First-principles data

LDA run on zinc sulfide (space group Cmc21) finished: calculated VBM–CBM gap = 2.12 eV [measured: ZnS (sphalerite, F-43m): band gap = 3.6 eV (at Γ)]
PET-OMAD-S (machine-learned potential) run on Cu2S (space group Cmcm), P substituting for S, 1 in 8 finished: ΔE_sub = 0.88 eV
LDA run on magnesium zinc cadmium oxide Mg2Zn3CdO6 (space group Cm) (remark: doubtful: it includes the strain energy of another functional's geometry) finished: energy relative to the composition-weighted average of MgZn2O3 and MgCd2O3 in their Cm forms = 17.79 meV per atom
RPBE run on lanthanum copper oxyselenide(100) surface (space group P4/nmm), 6.0 Å thick finished: EA = 1.87 eV
MACE-MPA-0 (machine-learned potential) run on Ge1 Mo1 Si1 (space group Pmn21) finished: isotropic shear modulus μ (Hill approximation) = 119.2 GPa, Hill-averaged Young's modulus = 295.8 GPa, Hill-averaged Poisson ratio = 0.241, longitudinal wave velocity of the polycrystalline aggregate = 6.961 km/s, speed of sound (shear waves, polycrystal) = 4.068 km/s, elastic-constant Debye temperature TD = 543.3 K
PBEsol run on Cu4 O1 S1 (space group P-43m) finished: directionally averaged hole effective mass (harmonic mean) = 0.327 m₀, elastic stiffness c44 = -1.81 GPa
HSEsol run on Bi2 S1 Te2, 2D slab finished: ionization energy = 6.01 eV
PBE run on C1 N1 Nb2 (space group P3m1) finished: V/N = 13.7 Å³ per atom
PBEsol run on WGeSi (space group I4mm) finished: lattice parameter along the a axis = 3.256 Å, unit-cell parameter c = 8.006 Å
r2SCAN run on zinc metasilicate ilmenite, neutral silicon antisite on the zinc site, 40-atom host supercell finished: calculated largest spacing between adjacent energy levels near the Fermi level = 3.101 eV, calculated HOMO-LUMO energy gap ΔEHL = 1.723 eV
WC run on BaSr3Zr2Sn2O12 (space group I4mm) (remark: doubtful: it includes the strain energy of another functional's geometry) finished: energy relative to the composition-weighted average of Ba2ZrSnO6 and Sr2ZrSnO6 in their P4/mmm forms = 0.403 meV per atom
vdW-DF-C09 run on β-cesium chloride(001) surface, 6.9 Å thick finished: γ_surf = 0.23 J/m^2
PBEsol run on InAuNiSn intermetallic (space group P3m1) finished: lowest zone-centre optic mode frequency (negative when imaginary) = 101.8 cm^-1
PBEsol run on double perovskite MgLa2TiO6(010) surface, 11.1 Å thick finished: ionization energy = 5.80 eV
SevenNet-l3i5 (machine-learned potential) run on hafnium tungsten oxide HfWO5 (space group Pm) finished: V/N = 14.3 Å³ per atom
PBEsol run on Hg1 Se1 Te1 Zn1 (space group R3m) (remark: without LO-TO splitting) finished: highest-frequency Γ mode without LO–TO splitting = 207 cm^-1